Calculated properties

vdW-DF2 gives pyrrole adsorbed on bare θ-TaN(0001), ending in Ta (coverage 1.12 per nm², intact) (remark: the surface is metastable, as it has a lower form) a shortest bond from adsorbate C to surface Ta of 2.18 Å.